Calculated properties

[DFT-HSE06] MgCdTe₂ (space group R3m): enthalpy of formation = -0.81 eV/atom
[DFT-r2SCAN] Ti2AgAl3 (space group R-3m): enthalpy of formation = -0.33 eV/atom
[TM] CaYS2 (space group P4/mmm): enthalpy of formation = -2.21 eV/atom
[MACE-MPA-0 (machine-learned potential)] Ge3Sn5 (space group R3m): enthalpy of formation = 0.07 eV/atom
[DFT (LDA)] Na₂Ca₂PAs (space group P4mm): enthalpy of formation = -0.75 eV/atom
[rMS-RPBEl] Li₂Ag₂TiSe₄ (space group C222): enthalpy of formation = -0.71 eV/atom
[PET-OMat-S (machine-learned potential)] IrSi₂ (space group Fm3̄m): enthalpy of formation = -0.51 eV/atom
[optPBE-vdW] Ta₃PtB₄ (space group Pmmm): enthalpy of formation = -0.64 eV/atom
[DFT (LDA)] TaCuNi (space group P6₃/mmc): enthalpy of formation = -0.08 eV/atom
[DFT-r2SCAN] Na₄Ca₄AsP₃ (space group P4̄3m): enthalpy of formation = -1.01 eV/atom
[SevenNet-0 (machine-learned potential)] BaGa₂Sn₃ (space group P6/mmm): enthalpy of formation = -0.32 eV/atom
[r2SCAN+SOC] Mg4SnTe5 (space group I4/mmm) (remark: doubtful: it includes the strain energy of another functional's geometry): enthalpy of formation = -0.81 eV/atom
[MACE-MPA-0 (machine-learned potential)] Mg₄NbSO₄ (space group I4/m): enthalpy of formation = -1.99 eV/atom
[PET-OMat-S (machine-learned potential)] Sr2MnPbTe4 (space group P2/m): enthalpy of formation = -0.93 eV/atom
[DFT (LDA)] Sr2Ca2I3Br5 (space group Cm) (remark: doubtful: it includes the strain energy of another functional's geometry): enthalpy of formation = -2.22 eV/atom
[DFT-PBEsol] Lu₂NSeF (space group C2/m): enthalpy of formation = -2.36 eV/atom
[RPA@r2SCAN] hafnium monosilicide (space group Cmcm): enthalpy of formation = -0.74 eV/atom; vs experiment: HfSi (Pnma): formation enthalpy = -34 kcal/mol, or -0.737 eV/atom (298 K, listed as formation energy)
[vdW-DF-C09] PdAu₂In (space group P4/mmm): enthalpy of formation = -0.27 eV/atom
[DFT-PBEsol] Zr4Ti3NbGe4 (space group I-42m): enthalpy of formation = -0.80 eV/atom
[WC] NaAlAsH (space group P6₃mc): enthalpy of formation = -0.46 eV/atom
[rVV10] AgGaP2Se5S (space group P1): enthalpy of formation = -0.20 eV/atom
[DFT-PBEsol] ZnY₃C (space group Pm3̄m): enthalpy of formation = -0.27 eV/atom
[r2SCAN+rVV10] Hf₃TiC₄ (space group Cmmm): enthalpy of formation = -1.12 eV/atom
[DFT-PBEsol] Sm3YO4Br4 (space group I4mm): enthalpy of formation = -2.81 eV/atom
[DFT-PBEsol] B₇AlN₄P₄ (space group P3m1): enthalpy of formation = -0.46 eV/atom
[DFT-HSE06] SnIn₂S₂Te₂ (space group R3m) (remark: doubtful: it includes the strain energy of another functional's geometry): enthalpy of formation = -0.38 eV/atom
[r2SCAN+SOC] Mg2Cd3S4Te (space group R3m) (remark: doubtful: it includes the strain energy of another functional's geometry): enthalpy of formation = -1.01 eV/atom
[r2SCAN+rVV10] TiTaB₂ (space group Amm2): enthalpy of formation = -0.93 eV/atom
[DFT-r2SCAN] Mg3HfTi2Zr3Pd3 (space group Cmm2): enthalpy of formation = -0.38 eV/atom
[DFT (LDA)] LiAu2BiCl6 (space group R-3) (remark: doubtful: it includes the strain energy of another functional's geometry): enthalpy of formation = -0.84 eV/atom
[PET-MAD-S 1.6 (machine-learned potential)] CsAgH₂I₄ (space group I422): enthalpy of formation = -0.49 eV/atom
[TPSS] MoPt₂Cu (space group P4/mmm) (remark: doubtful: it includes the strain energy of another functional's geometry): enthalpy of formation = -0.29 eV/atom